Calculated properties

MgSn3 (No. 139) by rev-vdW-DF2 -> E_f -0.06 eV/atom